Computed values

| Crystal | Symmetry | Functional | Permittivity at 633 nm (ε1) | Permittivity at 633 nm (ε2) |
|---|---|---|---|---|
| Sr2Pd2Cu | Immm | DFT-r2SCAN | -2.3 | 11 |